DFT results

LDA predicts that Mo<sub>2</sub>PtNi [Pmmm] has a bulk modulus of 295 GPa.
PBEsol gives RbCuAg2TeSe [Cm] a bulk modulus of 15 GPa.
PBEsol gives MgCdCu<sub>2</sub> [Fm-3m] a bulk modulus of 95 GPa.
PET-OMAD-S (machine-learned potential) gives PbGaAlS4 [P4/nbm] a bulk modulus of 41 GPa.
PBEsol gives CaTaVO<sub>6</sub> [Cm] a bulk modulus of 24 GPa.
PET-OMAD-S (machine-learned potential) gives CsMg<sub>2</sub>GaSe<sub>4</sub> [I-42m] a bulk modulus of 36 GPa.
PET-MAD-S 1.6 (machine-learned potential) predicts that Ta<sub>4</sub>W<sub>2</sub>Ti<sub>3</sub> [P-3m1] has a bulk modulus of 139 GPa.
LDA gives Rb2ZnGeTe4 [I-42m] a bulk modulus of 24 GPa.
PBEsol predicts that CsRb5OTe2 [Cm] has a bulk modulus of 15 GPa.
PET-OMAD-S (machine-learned potential) gives Ta5Sn [Cmmm] a bulk modulus of 179 GPa.
r²SCAN predicts that GaSiP [R3m] has a bulk modulus of 90 GPa.
HSE06 predicts that TiCr2Mn [F-43m] has a bulk modulus of 241 GPa.
PBEsol gives mercury(II) cyanamide (HgCN<sub>2</sub>) [R-3m] a bulk modulus of 89 GPa.
PBEsol gives SrAg4P2 [R-3m] a bulk modulus of 78 GPa.
PBEsol gives InB<sub>4</sub>PSb<sub>2</sub>As<sub>2</sub> [P1] a bulk modulus of 104 GPa.
PBEsol predicts that La<sub>3</sub>YAl<sub>8</sub> [P3m1] has a bulk modulus of 73 GPa.